Computed values

Calculations on Mg on the Al sublattice at the Σ5 (310)[001] symmetric tilt GB of Cu3Au-type Al3Sc (one solute per 1.06 nm² of boundary area) with DFT (r2SCAN) (remark: not checked against measurements) yield a minimum segregation energy over all sites, relative to a substitutional site in bulk Al3Sc (negative if bound) of -0.34 eV.
With DFT (r2SCAN), we obtain for an atom of titanium replacing aluminum at the coincidence interface joining the (111) face of Al3Sc to the (0001) face of ruthenium (Al-site substitution (most open site), one solute atom every 0.87 nm², 3:13 lattice match of surface cells, rotated 16.1°, Ru under 2.7% and 2.7% strain) (remark: not checked against measurements; an idealized interface, with no sites tried inside the Ru) a ΔE_seg from a substitutional site in bulk Al3Sc (negative = attractive) of 0.04 eV.
With DFT (PBEsol), we obtain for the Al3Sc(111)/O-terminated α-quartz SiO2(0001) coincidence interface with Ru substituted on Sc sites (1 solute per 0.87 nm², 3:4 surface unit cell match, twist angle 30°, SiO2 strain 1.7% and 1.7%) (remark: not checked against measurements; an idealized interface, with no sites tried inside the SiO2; the partner has distorted; a lower structure may exist; the solute relaxes over 1 Å off that site) a minimum segregation energy over all sites, relative to a substitutional site in bulk Al3Sc (negative if bound) of -0.79 eV.
With DFT (r2SCAN), we obtain for an atom of tungsten replacing scandium at the coincidence interface joining the (111) face of Al3Sc to the (0001) face of titanium (interfacial solute density of one atom per 0.87 nm², 1:4 surface cells in coincidence at 0°, titanium layer strained by -1.6% and -1.6%) (remark: not checked against measurements; an idealized interface, with no sites tried inside the Ti) a minimum segregation energy over all sites, relative to a substitutional site in bulk Al3Sc (negative if bound) of -1.19 eV.
With DFT (r2SCAN), we obtain for Mn substituting for Sc at the coincidence interface of Al3Sc(111) with Ti-terminated TiN(111) (substituting for Sc 3.6 Å from the interface plane, one solute atom per 0.87 nm², matched at 1:4 surface cells, rotated by 0°, TiN strained by -3.4% and -3.4%) (remark: not checked against measurements; an idealized interface, with no sites tried inside the TiN) a ΔE_seg from a substitutional site in bulk Al3Sc (negative = attractive) of 0.04 eV.